First-principles data

When AsCs2KO4 (P21/m) is calculated with DFT-r2SCAN, the ΔHf is -1.87 eV/atom.
We ran r²SCAN+U+rVV10 on AgCl6Co2Rb (C2/c) and found that its ΔHf is -1.18 eV/atom.
When SrLa5Ag6 (Cmmm) is calculated with DFT-r2SCAN, the ΔHf is -0.26 eV/atom.
When HgIRb (P4/nmm) is calculated with r²SCAN+rVV10, the ΔHf is -1.04 eV/atom.
When Na2O6TeTh (R-3) is calculated with DFT-r2SCAN, the ΔHf is -2.31 eV/atom.
We ran DFT-r2SCAN on BaO3Ti (P21/m) and found that its ΔHf is -3.33 eV/atom. In the lab, BaO3Ti (P4mm) shows a formation enthalpy of -1659.8 kJ/mol (298 K).
When CdMgSe2 (Cm) is calculated with r²SCAN+rVV10, the ΔHf is -1.09 eV/atom.
When LaNi2Ge3 (I4/mmm) is calculated with DFT-r2SCAN, the ΔHf is -0.56 eV/atom.
We ran r²SCAN+rVV10 on Cs2I5Na3 (C2/m) and found that its ΔHf is -1.57 eV/atom.
We ran r²SCAN+U on B2CrO6Sn (P-1) and found that its ΔHf is -2.30 eV/atom.
When CaCu4Ga6 (P-6m2) is calculated with DFT-r2SCAN, the ΔHf is -0.21 eV/atom.
When NiScSn (P-62m) is calculated with DFT-r2SCAN, the ΔHf is -0.65 eV/atom.
We ran r²SCAN+rVV10 on Ba4I5Rh (C2/m) and found that its ΔHf is -1.56 eV/atom.
When HfVZn4 (F-43m) is calculated with DFT-r2SCAN, the ΔHf is -0.23 eV/atom.
When C2InLiN4 (Pbcn) is calculated with DFT-r2SCAN, the ΔHf is -0.29 eV/atom.
When Al2GeS4 (C2/m) is calculated with DFT-r2SCAN, the ΔHf is -0.88 eV/atom.
We ran r²SCAN+U on As2CoMgO7 (P21/c) and found that its ΔHf is -1.79 eV/atom.
We ran r²SCAN+rVV10 on As2Ba4Te (I41/amd) and found that its ΔHf is -1.49 eV/atom.
When MoP2Ti2 (P4/mbm) is calculated with DFT-r2SCAN, the ΔHf is -1.02 eV/atom.
We ran DFT-r2SCAN on Ba2ZnSi (Amm2) and found that its ΔHf is -0.34 eV/atom.
We ran DFT-r2SCAN on Ag2InS4Zn (I-4) and found that its ΔHf is -0.49 eV/atom.
When CuGaLa6 (I4/mmm) is calculated with DFT-r2SCAN, the ΔHf is -0.18 eV/atom.
We ran r²SCAN+rVV10 on Cs4H5Rb (R-3m) and found that its ΔHf is -0.29 eV/atom.
We ran DFT-r2SCAN on NbMo3Mn8 (P3m1) and found that its ΔHf is 0.06 eV/atom.
We ran DFT-r2SCAN on Ga3Hf4Rh (Pmm2) and found that its ΔHf is -0.64 eV/atom.
We ran DFT-r2SCAN on La3DyO6 (R-3) and found that its ΔHf is -3.73 eV/atom.
When AgCl8K2Np (P2/m) is calculated with r²SCAN+U, the ΔHf is -1.72 eV/atom.
We ran DFT-r2SCAN on La8PtSn2 (C2/m) and found that its ΔHf is -0.61 eV/atom.
When Al2La3Si2 (Immm) is calculated with DFT-r2SCAN, the ΔHf is -0.72 eV/atom.
We ran r²SCAN+U on Ba2O6PuSb (C2/m) and found that its ΔHf is -2.88 eV/atom.
We ran DFT-r2SCAN on AgF6NaPd (P-31c) and found that its ΔHf is -1.84 eV/atom.
When O2Si (Imma) is calculated with DFT-r2SCAN, the ΔHf is -3.00 eV/atom. As measured, O2Si (α-quartz, P3121) has a formation enthalpy of -217 kcal/mol (298 K).